Within time-dependent LDA, K2BeSiS4 in C2 is found to have an energy of the dominant peak in the electron energy-loss spectrum from time-dependent DFT of 17.4 eV.
HfRu₃B in Pm-3m was studied in time-dependent r2SCAN, where its energy of the dominant peak in the electron energy-loss spectrum from time-dependent DFT equals 24.1 eV.
Within time-dependent r2SCAN, Mg2Ir5GaB2 in P4/mbm is found to have an energy of the dominant peak in the electron energy-loss spectrum from time-dependent DFT of 25.1 eV.
Within time-dependent LDA, RbLaS2 in R-3m is found to have an energy of the dominant peak in the electron energy-loss spectrum from time-dependent DFT of 25.1 eV.
Li₂BaMg₂Si₂ in R-3m was studied in time-dependent r2SCAN, where its energy of the dominant peak in the electron energy-loss spectrum from time-dependent DFT equals 12.0 eV.
Within time-dependent LDA, Li₂S₂ in P4₂/mnm is found to have an energy of the dominant peak in the electron energy-loss spectrum from time-dependent DFT of 17.2 eV.
Within time-dependent r2SCAN, W₂AlB₆ in R-3m is found to have an energy of the dominant peak in the electron energy-loss spectrum from time-dependent DFT of 25.1 eV.
Within time-dependent r2SCAN, γ-Si₃N₄ is found to have an energy of the dominant peak in the electron energy-loss spectrum from time-dependent DFT of 26.7 eV.
WReRuAl in F-43m was studied in time-dependent r2SCAN, where its energy of the dominant peak in the electron energy-loss spectrum from time-dependent DFT equals 25.6 eV.
cubic perovskite RbMgCl₃ was studied in time-dependent r2SCAN, where its energy of the dominant peak in the electron energy-loss spectrum from time-dependent DFT equals 22.8 eV.
Within time-dependent LDA, CeB₂C in R-3m is found to have an energy of the dominant peak in the electron energy-loss spectrum from time-dependent DFT of 31.0 eV.
Within time-dependent LDA, LiAlCl₄ in Pmn2₁ is found to have an energy of the dominant peak in the electron energy-loss spectrum from time-dependent DFT of 19.3 eV.
NbBO₄ in I4₁/amd was studied in time-dependent r2SCAN, where its energy of the dominant peak in the electron energy-loss spectrum from time-dependent DFT equals 28.6 eV.
Within time-dependent r2SCAN, RuIr4PtBe4 in P4/mmm is found to have an energy of the dominant peak in the electron energy-loss spectrum from time-dependent DFT of 29.1 eV.
Ru₂PtBe in P4mm was studied in time-dependent r2SCAN, where its energy of the dominant peak in the electron energy-loss spectrum from time-dependent DFT equals 30.0 eV.
Within time-dependent LDA, BaPt₅Si in P4/mmm is found to have an energy of the dominant peak in the electron energy-loss spectrum from time-dependent DFT of 29.8 eV.